Formula, Case, Theory, Remark, Result
a-SiO2 carrying 2.1 trimethylsilyloxy groups and 2.1 OH per square nanometre, "O atom (in C2HF3O2; bonded to C, and to Si of the surface) of reacted CF3COOH (turned into C3H4F3O2 (with CH3 from the slab, on Si)), adsorbed at an areal density of 0.69/nm²", HSE06 ΔSCF on r2SCAN+rVV10 geometries, "its lab check passed, but had no case like this; one small patch, and a learned potential made the glass; the surface is metastable, as it has a lower form; other products may be lower", "EB(O 1s) (adsorbate-free surface E_vac = 0, calibrated to one experimental line) 537.07 eV; O 1s binding energy shift relative to the substrate peak -0.47 eV"
bare Mo(110) surface, "O atom (bonded to H and C, and to 2 Mo of the surface) of intact adsorbed tBuOH, adsorbed at an areal density of 0.89/nm²", RPBE ΔSCF on r2SCAN+rVV10 geometries, "its lab check passed, but had no case like this", "O 1s binding energy (referenced to the Fermi level, calibrated to one measured line) 533.37 eV"
"hydroxylated monoclinic ZrO2(-111), with 4.5 bridging OH per nm²", "surface O atom (bonded to 3 Zr, and to Cl of the adsorbate; 0.9 Å below the adsorbate-free surface's top heavy atom) beside intact adsorbed ClF3, coverage 0.75 per nm²", HSE06 ΔSCF on r2SCAN+rVV10 geometries, "its lab check passed, but had no case like this; at best metastable, as a reacted form is lower", "EB(O 1s) (adsorbate-free surface E_vac = 0, calibrated to one experimental line) 535.25 eV; O 1s binding energy shift relative to the substrate peak 0.61 eV"
hydroxylated monoclinic HfO2(001) surface (7.6 bridging OH/nm²), "O atom (in C9H21O3Ti; bonded to C and Ti; one of 2 alike) of the adsorbed product of the step O-H* + Ti(OiPr)4 → O-Ti(OiPr)3* + iPrOH, adsorbed at an areal density of 0.95/nm²", HSE06 ΔSCF on r2SCAN+rVV10 geometries, "its lab check passed, but had no case like this; the product may have lower forms", "EB(O 1s) (adsorbate-free surface E_vac = 0, calibrated to one experimental line) 535.88 eV; O 1s binding energy shift relative to the substrate peak 0.57 eV"
bare Ru(0001) surface, "O atom (bonded to C and Ti, and to Ru of the surface; one of 3 alike) of intact adsorbed Ti(OiPr)4, adsorbed at an areal density of 0.63/nm²", PBEsol ΔSCF on r2SCAN+rVV10 geometries, "its lab check passed, but had no case like this", "O 1s binding energy (referenced to the Fermi level, calibrated to one measured line) 531.73 eV"
bare Co(0001) surface, "O atom (bonded to H and C) of intact adsorbed EtCOOH, adsorbed at an areal density of 1.19/nm²", RPBE ΔSCF on r2SCAN+rVV10 geometries, "its lab check passed, but had no case like this", "O 1s binding energy (referenced to the Fermi level, calibrated to one measured line) 533.52 eV"
clean anatase TiO2(101) surface, "surface O atom (bonded to 2 Ti, and to B of the adsorbate; level with the adsorbate-free surface's top heavy atom) beside intact adsorbed BF3, adsorbed at an areal density of 0.86/nm²", r2SCAN ΔSCF on r2SCAN+rVV10 geometries, "its lab check passed, but had no case like this", "EB(O 1s) (adsorbate-free surface E_vac = 0, calibrated to one experimental line) 536.33 eV; O 1s binding energy shift relative to the substrate peak 0.75 eV; O 1s CLS in the initial-state approximation, relative to the substrate peak -0.05 eV; ΔBE_final(O 1s) vs. substrate peak 0.80 eV"
hydroxylated wz-ZnO(0001) (5.6 μ-OH nm⁻²), "surface O atom (bonded to H and Zn, and to Ga of the adsorbate; 0.6 Å above the adsorbate-free surface's top heavy atom) beside the adsorbed product of the step O-Ga(NMe2)2* + H2O → O-Ga(NMe2)(OH)* + HNMe2 (earlier: Ga(NMe2)3 monomer binds at O-H and loses NMe2 as HNMe2), adsorbed at an areal density of 0.92/nm²", r2SCAN ΔSCF on r2SCAN+rVV10 geometries, "its lab check passed, but had no case like this; the slab has an unscreened polarization field; the slab's own field lowers the top's lines by roughly 0.2 eV against the substrate's; the product may have lower forms", "EB(O 1s) (adsorbate-free surface E_vac = 0, calibrated to one experimental line) 535.15 eV; O 1s binding energy shift relative to the substrate peak 1.88 eV; O 1s CLS in the initial-state approximation, relative to the substrate peak 0.51 eV"
"bixbyite-phase In2O3(111) after hydroxylation, with 3.4 OH/nm² in bridging positions", "surface O atom (bonded to H and In, and to In of the adsorbate; accepting an H bond from O, donating an H bond to O; 0.9 Å above the adsorbate-free surface's top heavy atom) beside the adsorbed product of the step O-InMe2* + O3 → O-InMe(CH2-OOOH)* (earlier: InMe3 binds at O-H and loses Me as CH4), adsorbed at an areal density of 0.56/nm²", PBEsol ΔSCF on r2SCAN+rVV10 geometries, "its lab check passed, but had no case like this; the product may have lower forms", "EB(O 1s) (adsorbate-free surface E_vac = 0, calibrated to one experimental line) 536.02 eV; O 1s binding energy shift relative to the substrate peak 1.97 eV"
amorphous Al2O3 surface with OH at an areal density of 7.2 nm⁻², "surface O atom (bonded to H and Al, and to Hf of the adsorbate; level with the adsorbate-free surface's top heavy atom) beside intact adsorbed Hf(OiPr)4, adsorbed at an areal density of 0.45/nm²", r2SCAN ΔSCF on r2SCAN+rVV10 geometries, "its lab check passed, but had no case like this; one small patch, and a learned potential made the glass; the surface is metastable, as it has a lower form", "EB(O 1s) (adsorbate-free surface E_vac = 0, calibrated to one experimental line) 537.09 eV; O 1s binding energy shift relative to the substrate peak 1.06 eV; O 1s CLS in the initial-state approximation, relative to the substrate peak 0.43 eV; ΔBE_final(O 1s) vs. substrate peak 0.63 eV"
bare Cu(100) surface, "O atom (bonded to C, and to 2 Cu of the surface; one of 2 alike) of intact adsorbed Mo(CO)6, adsorbed at an areal density of 0.99/nm²", r2SCAN ΔSCF on r2SCAN+rVV10 geometries, "its lab check passed, but had no case like this; at best metastable, as a reacted form is lower", "O 1s binding energy (referenced to the Fermi level, calibrated to one measured line) 531.30 eV"
bare β-Ga2O3(010), "O atom (bonded to C, and to Ga of the surface) of intact adsorbed acetylacetone (enol), coverage 0.73 per nm²", HSE06 ΔSCF on r2SCAN+rVV10 geometries, "its lab check passed, but had no case like this; the surface is metastable, as it has a lower form; at best metastable, as a reacted form is lower; a bond of the surface opens", "EB(O 1s) (adsorbate-free surface E_vac = 0, calibrated to one experimental line) 537.76 eV; O 1s binding energy shift relative to the substrate peak 1.46 eV"
AlN(0001) with its top Al layer fully capped by OH and H2O in a 3:1 ratio, "surface O atom (bonded to 2 H and Al; donating an H bond to Cl, donating an H bond to O; level with the adsorbate-free surface's top heavy atom) beside intact adsorbed BCl3, adsorbed at an areal density of 1.00/nm²", PBEsol ΔSCF on r2SCAN+rVV10 geometries, "its lab check passed, but had no case like this; the slab has an unscreened polarization field; the surface is metastable, as it has a lower form; the slab's own field lowers the top's lines by roughly 0.55 eV against the substrate's; a bond of the surface opens", "EB(O 1s) (adsorbate-free surface E_vac = 0, calibrated to one experimental line) 538.01 eV"
"Si(110), with one H on each top Si atom", "O atom (bonded to Ru; one of 2 alike) of intact adsorbed RuO4, coverage 0.80 per nm²", HSE06 ΔSCF on r2SCAN+rVV10 geometries, "its lab check passed, but had no case like this; at best metastable, as a reacted form is lower; a bond of the surface opens; less sure, as electrons probably drifted into a level that the hole pulls down", "EB(O 1s) (adsorbate-free surface E_vac = 0, calibrated to one experimental line) 535.32 eV"
amorphous Ta2O5 surface with OH at an areal density of 4.7 nm⁻², "surface O atom (bonded to 2 Ta, and to Al of the adsorbate; 2.2 Å below the adsorbate-free surface's top heavy atom) beside the adsorbed product of the step O-H* + O-AlMeCl* → (O)2AlCl* + CH4 (earlier: AlMe2Cl monomer binds at O-H and loses Me as CH4), adsorbed at an areal density of 0.79/nm²", HSE06 ΔSCF on r2SCAN+rVV10 geometries, "its lab check passed, but had no case like this; one small patch, and a learned potential made the glass; the surface is metastable, as it has a lower form; the product may have lower forms", "EB(O 1s) (adsorbate-free surface E_vac = 0, calibrated to one experimental line) 535.26 eV; O 1s binding energy shift relative to the substrate peak -0.05 eV"
Cl-terminated Si0.5Ge0.5(100)-(2×1) (one Cl per dimer atom), "O atom (bonded to Ru, and to Si of the surface; one of 2 alike) of intact adsorbed RuO4, adsorbed at an areal density of 0.82/nm²", r2SCAN ΔSCF on r2SCAN+rVV10 geometries, "its lab check passed, but had no case like this; one random arrangement of the alloy; at best metastable, as a reacted form is lower; a bond of the surface opens; less sure, as electrons probably drifted into a level that the hole pulls down", "EB(O 1s) (adsorbate-free surface E_vac = 0, calibrated to one experimental line) 536.58 eV"